With DFT (PBEsol), we obtain for the (11-20) surface plane of ScZr₂Rh₄Zn in R-3m (11.2 Å film) a DOS within ~0.2 eV of EF of 0.591 states/eV per atom.
Calculations on gallium-site zinc (Zn_Ga) in GaSi₃C₃N in Pm (1 in 4) with B3PW91 (remark: doubtful: the moment doesn't fit the electron count, so bands are partly filled on this k-mesh) yield a calculated largest gap near EF of 3.172 eV, a calculated E_gap (HOMO-LUMO) of 0.000 eV, a net μ_spin per cell of 0.750 Bohr magnetons and a largest atomic spin magnetic moment of 0.168 Bohr magnetons.
With HSE06 hybrid DFT, we obtain for GdPdTl in P-62m a calculated Eg of 0.00 eV.
With r2SCAN meta-GGA, we obtain for tantalum-site palladium (Pd_Ta) (site 2 of 2) in 4Hb-TaSe₂ (1 in 12) (remark: doubtful: it includes the strain energy of another functional's geometry) a substitution energy E_sub of 2.68 eV.